Simulation summary

Formula & System & Method & Remark & Solution energy (relative to the free gas, negative if bound) [eV] \\
\hline
SiOCN (amorphous, 11 at% H, model formula Si40O40N18C10H14) & one He atom, most stable site in a single supercell, center 2.69 Å from the nearest unperturbed host atom, shortest guest–host distance d(He–H) = 2.69 Å & rev-vdW-DF2 on r2SCAN+rVV10 geometries & not checked against measurements; the glass is a bond-switching model & -0.05 \\